First-principles data

(2×2)-O_hcp/Ru(0001) at θ_O = 0.25, C atom (in C2H5; bonded to 3 H and C) of reacted GaEt3 (split into C4H10Ga (on Ru) and C2H5 (on Ru)), adsorbate coverage of 0.99 per nm² | RPBE ΔSCF on r2SCAN+rVV10 geometries (remark: not checked against measurements; other products may be lower) | C 1s XPS chemical shift from C bound to 3 H and one C in gas-phase Ga(C2H5)3, with the work function of the surface before adsorption added -1.45 eV
α-cristobalite SiO2(101) with 4.9 single silanols per nm², C atom (in C9H17HfN2O3; bonded to 3 H and N; one of 4 alike) of the adsorbed product of the step O-Hf(C5H5)(NMe2)2* + O3 → O-Hf(NMe2)2(C5H5O3)* (earlier: HfCp(NMe2)3 binds at O-H and loses NMe2 as HNMe2), coverage 0.61 per nm² | HSE06 ΔSCF on r2SCAN+rVV10 geometries (remark: not checked against measurements; the product may have lower forms) | C 1s binding energy shift vs. C bound to 3 H and N in HfCp(NMe2)3 vapor 0.31 eV
hydroxylated monoclinic HfO2(-111), with 2.3 terminal OH and 2.3 bridging OH per nm², C atom (bonded to H, C and N; 1.5 Å above the adsorbate-free surface's top heavy atom) of intact adsorbed imidazole, coverage 0.76 per nm² | r2SCAN ΔSCF on r2SCAN+rVV10 geometries (remark: not checked against measurements) | core-level C 1s binding-energy shift (relative to C bonded to H, C and N in gaseous imidazole, 1.37 and 1.37 Å from its heavy neighbours) 0.39 eV | initial-state part of the C 1s shift (relative to C bonded to H, C and N in gaseous imidazole, 1.37 and 1.37 Å from its heavy neighbours) 1.58 eV | final-state (screening) part of the C 1s shift (relative to C bonded to H, C and N in gaseous imidazole, 1.37 and 1.37 Å from its heavy neighbours) -1.19 eV
bare RuAl(110), C atom (in C2H6Al; bonded to 3 H and Al) of reacted AlHMe2 (split into C2H6Al (on Ru) and H (on Ru)), coverage 1.00 per nm² | RPBE ΔSCF on r2SCAN+rVV10 geometries (remark: not checked against measurements; other products may be lower) | core-level C 1s binding-energy shift (relative to C bonded to 3 H and Al in gaseous AlHMe2, after adding the adsorbate-free surface's work function) -1.53 eV
bare W(110), C atom (bonded to H, 2 C and Ru; one of 3 alike) of intact adsorbed (2,4-dimethylpentadienyl)(ethylcyclopentadienyl)ruthenium, coverage 0.88 per nm² | RPBE ΔSCF on r2SCAN+rVV10 geometries (remark: not checked against measurements; partly dissociated, with a bond stretched by over 18%) | core-level C 1s binding-energy shift (relative to C bonded to H, 2 C and Ru in gaseous Ru(EtCp)(dmpd), 1.43, 1.43 and 2.22 Å from its heavy neighbours, after adding the adsorbate-free surface's work function) -0.39 eV
0.5 ML O(3-fold hollow)/Mo(110)-(2×1), C atom (bonded to 3 H and Hf, and to 2 Mo of the surface) of intact adsorbed HfCp2Me2, adsorbate coverage of 0.89 per nm² | PBEsol ΔSCF on r2SCAN+rVV10 geometries (remark: not checked against measurements; at best metastable, as a reacted form is lower) | core-level C 1s binding-energy shift (relative to C bonded to 3 H and Hf in gaseous HfCp2Me2, after adding the adsorbate-free surface's work function) 1.16 eV
bare Cu(111) slab, C atom (bonded to 3 H and S) of intact adsorbed MeSO3H, adsorbate coverage of 1.14 per nm² | r2SCAN ΔSCF on r2SCAN+rVV10 geometries (remark: not checked against measurements) | core-level C 1s binding-energy shift (relative to C bonded to 3 H and S in gaseous MeSO3H, after adding the adsorbate-free surface's work function) -1.60 eV | initial-state part of the C 1s shift (relative to C bonded to 3 H and S in gaseous MeSO3H, after adding the adsorbate-free surface's work function) 0.36 eV | final-state (screening) part of the C 1s shift (relative to C bonded to 3 H and S in gaseous MeSO3H, after adding the adsorbate-free surface's work function) -1.96 eV
bare α-Al2O3(0001), C atom (in C2H5Al; bonded to 2 H, C and Al) of reacted AlEt3 (split into C2H5Al (on O) and 2 × C2H5 (on Al)), coverage 0.73 per nm² | PBEsol ΔSCF on r2SCAN+rVV10 geometries (remark: not checked against measurements; other products may be lower) | ΔBE(C 1s) vs. C bonded to 2 H, C and Al in AlEt3(g) -1.22 eV
clean TiN(100), C atom (in C3H7Cl2Si; bonded to 3 H and C) of reacted Si(nPr)Cl3 (split into C3H7Cl2Si (on Ti) and Cl (on Ti)), adsorbate coverage of 0.86 per nm² | r2SCAN ΔSCF on r2SCAN+rVV10 geometries (remark: not checked against measurements; other products may be lower) | core-level C 1s binding-energy shift (relative to C bonded to 3 H and C in gaseous Si(nPr)Cl3, after adding the adsorbate-free surface's work function) -2.70 eV | initial-state part of the C 1s shift (relative to C bonded to 3 H and C in gaseous Si(nPr)Cl3, after adding the adsorbate-free surface's work function) -0.87 eV | final-state (screening) part of the C 1s shift (relative to C bonded to 3 H and C in gaseous Si(nPr)Cl3, after adding the adsorbate-free surface's work function) -1.83 eV
bare Ir(111), C atom (in C9H15Pt; bonded to 3 H and Pt; C-Pt 2.04 Å; one of 2 alike) of the adsorbed product of the step Pt(MeCp)Me3 → C9H15Pt* + H* (Pt(MeCp)Me3 dissociates at a C-H bond of the ring's methyl), coverage 0.98 per nm² | RPBE ΔSCF on r2SCAN+rVV10 geometries (remark: not checked against measurements; the product may have lower forms; a charge-transfer final state, so the main line may lie higher) | C 1s core-level shift with respect to C bound to 3 H and Pt in gaseous Pt(MeCp)Me3 after adding the adsorbate-free surface's work function 0.25 eV
Si(100)-(2×1):H with H–Si–Si–H dimers, C atom (in C6H10; bonded to 2 C, and to Si of the surface; one of 2 alike) of reacted 3-hexyne (inserted into a surface Si-Si bond), adsorbate coverage of 0.85 per nm² | HSE06 ΔSCF on r2SCAN+rVV10 geometries (remark: not checked against measurements; other products may be lower) | core-level C 1s binding-energy shift (relative to C bonded to 2 C in gaseous hexyne) -1.40 eV
pristine surface of amorphous InGaZnO<sub>4</sub>, C atom (in C5H5Mg; bonded to H and 2 C, and to Zn of the surface) of reacted MgCp2 (split into C5H5Mg (on O and Zn) and C5H5 (on In)), adsorbate coverage of 0.86 per nm² | r2SCAN ΔSCF on r2SCAN+rVV10 geometries (remark: not checked against measurements; one small patch, and a learned potential made the glass; other products may be lower) | C 1s binding energy shift relative to C bonded to H, 2 C and Mg in gas-phase MgCp2 -0.01 eV | initial-state part of the C 1s shift (relative to C bonded to H, 2 C and Mg in gaseous MgCp2) 1.24 eV | final-state (screening) part of the C 1s shift (relative to C bonded to H, 2 C and Mg in gaseous MgCp2) -1.25 eV